First-principles data

## an isolated pair of neutral Ni and Au atoms, lowest electronic state found, spin-unrestricted
scalar-relativistic r2SCAN results
expectation value of the total spin-squared operator S² at r = 0.35 Å: 0.75
expectation value of the total spin-squared operator S² at r = 0.4 Å: 0.75
expectation value of the total spin-squared operator S² at r = 0.45 Å: 0.76
expectation value of the total spin-squared operator S² at r = 0.5 Å: 0.76
expectation value of the total spin-squared operator S² at r = 0.6 Å: 0.76
expectation value of the total spin-squared operator S² at r = 0.7 Å: 0.76

## bare (001) surface of monoclinic HfO2, surface O atom (bonded to 2 Hf, and to B of the adsorbate; 0.1 Å below the adsorbate-free surface's top heavy atom; one of 2 alike) beside reacted BCl3 (split into BCl2 (on Hf and O) and Cl (on Hf)), adsorbed at an areal density of 0.95/nm²
PBEsol ΔSCF on r2SCAN+rVV10 geometries results
remark: its lab check passed, but had no case like this; the surface is metastable, as it has a lower form; other products may be lower
binding energy E_b of the oxygen 1s level with respect to the vacuum level of the surface without adsorbates (calibrated to one measured line): 536.82 eV
O 1s binding energy shift relative to the substrate peak: 0.64 eV

## yttrium and niobium co-doped HfO2, monoclinic P21/c polymorph, 3.12% and 3.12% of cation sites respectively, zero pressure, one Hf30YNbO64 SQS
r2SCAN+rVV10 results
orientationally averaged static dielectric constant, clamped cell: 17.8
lowest eigenvalue of the clamped static dielectric tensor: 14.4
middle eigenvalue of the static dielectric tensor at fixed strain: 18.6
highest principal static relative permittivity at constant strain: 20.3

## Si0.5Ge0.5(100)(2×1) surface with one hydrogen atom bonded to each end of every dimer, Ru atom (in C12H15Ru; bonded to H and 7 C, and to Si of the surface) of reacted (benzene)(1,3-cyclohexadiene)ruthenium (turned into C12H15Ru (with H from the slab, on Si)), adsorbed at an areal density of 0.82/nm²
HSE06 ΔSCF on r2SCAN+rVV10 geometries results
remark: not checked against measurements; one random arrangement of the alloy; other products may be lower; less sure for a transition metal in a compound
core-level Ru 3d5/2 binding-energy shift (relative to Ru bonded to 10 C in gaseous Ru(C6H6)(chd)): -0.68 eV

## amorphous MoO3 with an OH density of 4.1 nm⁻², as a model of native Mo oxide, reaction [C6H6N]* + Hf(NMe2)4 → NMe2* + [C6H6N]Hf(NMe2)3 (Hf(NMe2)4 = tetrakis(dimethylamido)hafnium) at a full inhibitor layer of aniline (bound by aniline + OH* → C6H6N* + H2O; 2.7 per nm²), 1.46 nm² supercell
rev-vdW-DF2//r2SCAN+rVV10 results
remark: not checked against measurements; a structure isn't fully relaxed; an inhibitor lifts off the surface, over an unknown barrier; from a constrained structure, not a true saddle; its electronic state is in doubt; one patch of a glass that a learned potential made
saddle-point energy relative to the isolated reactants: -0.69 eV
surface reaction barrier starting from the adsorbed state: 0.81 eV

## the reaction Al(CH3CH(CH2)CH3)2* + TiF4* → Al(CH3CH(CH2)CH3)2F* + TiF3* on Al-terminated Al3Ti(110)
rev-vdW-DF2 results
remark: the barrier may be too low, as DFT didn't follow the whole path
transition-state Ti–F bond length for the bond being broken: 2.58 Å
Al-F separation at the saddle point for the nascent bond: 1.94 Å
ν_imag of the transition state (magnitude, slab frozen): 11 1/cm
q_Bader(ads) at the TS: -1.42 e
ZPE difference between transition state and initial state: -0.03 eV

## Σ11 (332)[1-10] symmetric tilt grain boundary in diamond-cubic C
DFT-r2SCAN results
remark: not checked against measurements
separation energy per unit area with respect to the crystal's relaxed free surfaces: 10.80 J/m2
Griffith work of fracture of the perfect crystal on the boundary planes: 13.17 J/m2

## alpha-Al2O3, Ge_Al-V_O associate, charge -2, spin 1/2, about C1 symmetry, nucleus: Al with 5 O at 1.87 to 2.05 Å, 2.34 Å from the atom with the most spin
r2SCAN on HSE06 geometries results
aluminum-27 nuclear quadrupole coupling eQV_zz/h: -16.1 MHz
N↑ − N↓ in the atom's Voronoi cell: 0.040 electrons